Simulation summary

1. AlH(CH<sub>3</sub>) adsorbed on the Cu-precovered Al-terminated θ-CuAl<sub>2</sub>(001) surface (21.9 Cu atoms/nm²), 1.46 nm² cell: optB88-vdW//rev-vdW-DF2 (remark: the same calculation in rev-vdW-DF2 missed its lab check on clean surfaces; the surface itself rearranges; a bond is so stretched that an adsorbate may be little more than its pieces; the layer rearranges into a lower form than its reference; an adsorbed state may be short-lived; the layer has a lower arrangement that the search missed; the layer is metastable) energy of formation from Al(s) and CH<sub>4</sub>(g) -1.07 eV, adsorption energy difference from the bare surface (positive if weaker) -0.85 eV
2. CHCHCHC adsorbed on Al<sub>3</sub>Sc(111) exposing both Al and Sc atoms: r2SCAN+rVV10//rev-vdW-DF2 (remark: the same calculation in rev-vdW-DF2 missed its lab check) ΔE<sub>form</sub> (ref. CH<sub>4</sub>(g) and H<sub>2</sub>(g)) 4.84 eV
3. CH2 adsorbed on Al/Rh-terminated RhAl(110): rev-vdW-DF2 (remark: this method missed its lab check) ΔE<sub>form</sub> (ref. CH<sub>4</sub>(g) and H<sub>2</sub>(g)) 1.28 eV
4. O<sub>2</sub>_i molecule in a-In-Ga-Zn-O at an In:Ga:Zn atomic ratio of 4:2:3, at a site beside a void where it rests at charge 0 as a triplet O2 molecule, with O bonded to no metal, and O bonded to In at 2.59 Å, Fermi level at the conduction band minimum, against O2 gas: DD-PBE0 (remark: a learned potential made the glass; not checked against measurements, and a related check on crystals missed; without dispersion; one site in one model; includes a lasting rearrangement of the glass) E<sub>f</sub> (q = -1) -0.15 eV
5. peroxide center from intrinsic hole trapping in amorphous Ga<sub>2</sub>O<sub>3</sub> (q = +2), on atoms within a few Å of an O site at the top of the valence band, originally bonded to Ga at 1.81 Å, Ga at 1.90 Å, Ga at 1.94 Å, Fermi level at the conduction band minimum, against the perfect film: DFT (r2SCAN) (remark: a learned potential made the glass; not checked against measurements, and a related check on crystals missed; one site in one model; includes a lasting rearrangement of the glass) E<sub>f</sub> (q = +2) 4.85 eV
6. hydrogen-occupied oxygen vacancy (one H) in a-In-Ga-Zn-O, metal atomic ratio In:Ga:Zn = 1:4:1, mean over sites, Fermi level at the conduction band minimum, against ½O2 and ½H2: DD-PBE0 (remark: a learned potential made the glass; not checked against measurements; some of its traps are shallow in r2SCAN, and may ionise in a larger cell) E<sub>f</sub> (q = -1) 4.24 eV
7. Hf(MeCp)(NH2) adsorbed on Hf/N-terminated HfN(100): optB88-vdW//rev-vdW-DF2 (remark: the same calculation in rev-vdW-DF2 missed its lab check; the program warned about an electronic state) ΔE<sub>f</sub> [Hf(s), CH<sub>4</sub>(g), NH<sub>3</sub>(g), H<sub>2</sub>(g) reference] 3.08 eV
8. NH2NH adsorbed on Mo(110) precovered with 2.9 (CH3)3CN per nm², 1.75 nm² cell: RPBE//rev-vdW-DF2 (remark: the same calculation in rev-vdW-DF2 missed its lab check on clean surfaces) ΔE<sub>form</sub> (ref. NH<sub>3</sub>(g) and H<sub>2</sub>(g)) 1.25 eV
9. an interstitial O2 molecule in amorphous In2O3, at a site beside a void where it rests at charge 0 as a triplet O2 molecule, with O bonded to no metal, and O bonded to no metal, Fermi level at the conduction band minimum, against O2 gas: DD-PBE0 (remark: a learned potential made the glass; not checked against measurements, and a related check on crystals missed; without dispersion; one site in one model) E<sub>f</sub> (q = 0) 0.88 eV, E<sub>f</sub> (q = -1) 0.26 eV, E<sub>f</sub> (q = -2) 0.26 eV
10. a-In-Ga-Zn-O (In:Ga:Zn = 2:2:1) containing an F_i defect, at a site where it rests at charge -1 as a fluoride ion, with F bonded to Zn at 1.99 Å, In at 2.20 Å, In at 2.41 Å, Fermi level at the conduction band minimum, against ½F2: HSE06 (relaxed in HSE06) (remark: a learned potential made the glass; not checked against measurements; one site in one model) E<sub>f</sub> (q = -1) -2.82 eV
11. CH2C(C)CC(CH)CH adsorbed on Ru(10-15): optB88-vdW//rev-vdW-DF2 (remark: the same calculation in rev-vdW-DF2 missed its lab check) ΔE<sub>form</sub> (ref. CH<sub>4</sub>(g) and H<sub>2</sub>(g)) 7.35 eV
12. cubic ZrN (space group Fm-3m, no. 225), neutral N vacancy defect: RPBE on r2SCAN geometries (remark: not checked against measurements) formation energy referenced to N<sub>2</sub> 2.63 eV
13. AlH(acac)(ads) on Co(0001), acac: acetylacetonate: RPBE//rev-vdW-DF2 (remark: the same calculation in rev-vdW-DF2 missed its lab check) ΔE<sub>f</sub> [Al(s), CH<sub>4</sub>(g), H<sub>2</sub>O(g), H<sub>2</sub>(g) reference] 3.95 eV
14. SiH<sub>2</sub>Cl(ads) on NiSi(111) (Ni/Si-terminated, precovered with Cp at 1.9 × 10¹⁴ cm⁻²), 1.54 nm² cell: optB88-vdW//rev-vdW-DF2 (remark: the same calculation in rev-vdW-DF2 missed its lab check on clean surfaces) energy of formation from SiH<sub>4</sub>(g), HCl(g) and H<sub>2</sub>(g) -1.97 eV
15. CHCHCHCHC adsorbed on the Rh(111) surface: optB88-vdW//rev-vdW-DF2 (remark: the same calculation in rev-vdW-DF2 missed its lab check) ΔE<sub>form</sub> (ref. CH<sub>4</sub>(g) and H<sub>2</sub>(g)) 4.39 eV
16. O-site Cl dopant in amorphous InGaZnO (In/Ga/Zn = 3/2/1), at an O site originally bonded to Ga at 1.88 Å, Zn at 1.98 Å, In at 2.36 Å, In at 2.58 Å, Fermi level at the conduction band minimum, against ½Cl2 and ½O2: DFT (r2SCAN) (remark: a learned potential made the glass; not checked against measurements; one site in one model) E<sub>f</sub> (q = +1) 1.07 eV
17. +2 charged peroxide defect (self-trapped holes) in amorphous indium gallium zinc oxide (In:Ga:Zn = 5:1:3), on atoms within a few Å of an O site at the top of the valence band, originally bonded to Zn at 1.90 Å, Zn at 1.94 Å, Zn at 1.95 Å, In at 2.64 Å, Fermi level at the conduction band minimum, against the perfect film: DD-PBE0 (remark: a learned potential made the glass; not checked against measurements, and a related check on crystals missed; one site in one model) E<sub>f</sub> (q = +2) 2.82 eV
18. peroxide O-O dimer (self-trapped holes, defect charge +2) in amorphous In-Zn-O (1:1 In:Zn), mean over sites at the top of the valence band, Fermi level at the conduction band minimum, against the perfect film: HISS (remark: a learned potential made the glass; not checked against measurements, and a related check on crystals missed) E<sub>f</sub> (q = +2) 3.22 eV
19. interstitial H near the interface of amorphous Al2O3 on β-Ga2O3(-201), 4.0 Å into the β-Ga2O3 from interface 2, bonded to 1 O at charge +1, bonded to 2 Ga at charge -1, Fermi level at the VBM of β-Ga2O3, against H2 molecules: hybrid DFT (HSE06) (remark: one site in one model; not checked against measurements) E<sub>f</sub> (q = +1) -3.26 eV, E<sub>f</sub> (q = -1) 5.46 eV
20. Ta(CH<sub>3</sub>)<sub>3</sub> on the Si-terminated (10-12) surface of TaSi<sub>2</sub>: r2SCAN+rVV10//rev-vdW-DF2 (remark: the same calculation in rev-vdW-DF2 missed its lab check; the surface itself rearranges) reaction energy of formation from solid tantalum, gaseous CH<sub>4</sub> and gaseous H<sub>2</sub> 1.36 eV
21. CH adsorbed on CoSi(100) exposing both Co and Si atoms: r2SCAN+rVV10//rev-vdW-DF2 (remark: the same calculation in rev-vdW-DF2 missed its lab check; the slab's lower magnetic state isn't used) ΔE<sub>form</sub> (ref. CH<sub>4</sub>(g) and H<sub>2</sub>(g)) 1.24 eV
22. peroxide defect formed by hole self-trapping (charge state +2) in low-density a-InGaZnO<sub>4</sub> (5.24 g/cm³), on atoms within a few Å of an O site at the top of the valence band, originally bonded to In at 2.06 Å, In at 2.08 Å, In at 2.09 Å, Fermi level at the conduction band minimum, against the perfect film: DD-PBE0 (remark: a learned potential made the glass; not checked against measurements, and a related check on crystals missed; one site in one model; includes a lasting rearrangement of the glass) E<sub>f</sub> (q = +2) 4.34 eV
23. W(CH<sub>3</sub>)<sub>3</sub> adsorbed on the Si-terminated (112) surface of tetragonal WSi<sub>2</sub>: r2SCAN+rVV10//rev-vdW-DF2 (remark: the same calculation in rev-vdW-DF2 missed its lab check; some starts fell apart, so it may be short-lived) reaction energy of formation from solid tungsten, gaseous CH<sub>4</sub> and gaseous H<sub>2</sub> 2.75 eV
24. a-In-Ga-Zn-O (In:Ga:Zn = 1:3:6) containing an Cl_i defect, at a site where it rests at charge -1 as a chloride ion, with Cl bonded to Zn at 2.36 Å, Zn at 2.51 Å, Fermi level at the conduction band minimum, against ½Cl2: DFT (r2SCAN) (remark: a learned potential made the glass; not checked against measurements; one site in one model) E<sub>f</sub> (q = -1) -1.57 eV
25. SiH<sub>2</sub>Cl on the Si-terminated (110) surface of Mo<sub>5</sub>Si<sub>3</sub>: RPBE//rev-vdW-DF2 (remark: the same calculation in rev-vdW-DF2 missed its lab check; some starts fell apart, so it may be short-lived) energy of formation from SiH<sub>4</sub>(g), HCl(g) and H<sub>2</sub>(g) -1.54 eV
26. CH<sub>2</sub> adsorbed on CO-precovered Ir(111) with 7.8 CO per nm², 1.03 nm² cell: RPBE//rev-vdW-DF2 (remark: the same calculation in rev-vdW-DF2 missed its lab check on clean surfaces; the layer rearranges into a higher form than its reference, and a lower one may exist) ΔE<sub>form</sub> (ref. CH<sub>4</sub>(g) and H<sub>2</sub>(g)) 1.82 eV
27. NiCp adsorbed on Ni(111): optB88-vdW//rev-vdW-DF2 (remark: the same calculation in rev-vdW-DF2 missed its lab check) reaction energy of formation from solid nickel, gaseous CH<sub>4</sub> and gaseous H<sub>2</sub> 5.14 eV
28. interstitial O near the interface of amorphous Al2O3 on amorphous InGa3Zn2O8, 0.9 Å into the amorphous InGa3Zn2O8 from interface 2, bonded to 1 Al + 1 Ga + 1 O at charge +2, bonded to 1 Ga + 1 In + 1 Zn at charge -2, Fermi level at the VBM of amorphous InGa3Zn2O8, against O2 molecules: hybrid DFT (HSE06) (remark: one site in one model; not checked against measurements) E<sub>f</sub> (q = +2) -0.53 eV, E<sub>f</sub> (q = +1) 0.42 eV, E<sub>f</sub> (q = 0) 1.08 eV
29. O-site N dopant in amorphous InGaZnO (In/Ga/Zn = 1/3/2), at an O site originally bonded to Ga at 1.87 Å, Ga at 1.87 Å, Ga at 1.88 Å, Fermi level at the conduction band minimum, against ½N2 and ½O2: DFT (r2SCAN) (remark: a learned potential made the glass; not checked against measurements, and a related check on crystals missed; a single hole may be bound too weakly; one site in one model) E<sub>f</sub> (q = 0) 4.41 eV
30. SiH2Cl adsorbed on Si-terminated tetragonal MoSi2(112) precovered with 4.0 N(CH3)2 per nm², 1.24 nm² cell: RPBE//rev-vdW-DF2 (remark: the same calculation in rev-vdW-DF2 missed its lab check on clean surfaces) energy of formation from SiH<sub>4</sub>(g), HCl(g) and H<sub>2</sub>(g) -0.17 eV
31. amorphous indium gallium oxide (In:Ga = 1:1 in atomic ratio) with interstitial fluorine, at a site where it rests at charge -1 as a fluoride ion, with F bonded to Ga at 1.99 Å, Ga at 2.07 Å, Fermi level at the conduction band minimum, against ½F2: DD-PBE0 (remark: a learned potential made the glass; not checked against measurements; one site in one model) E<sub>f</sub> (q = -1) -3.59 eV
32. N-for-O substitution in amorphous In-Zn oxide with 1 In to every 2 Zn, at an O site originally bonded to Zn at 1.95 Å, Zn at 2.03 Å, In at 2.12 Å, In at 2.51 Å, Fermi level at the conduction band minimum, against ½N2 and ½O2: HSE06 (relaxed in HSE06) (remark: a learned potential made the glass; not checked against measurements, and a related check on crystals missed; one site in one model; includes a lasting rearrangement of the glass) E<sub>f</sub> (q = +1) 5.24 eV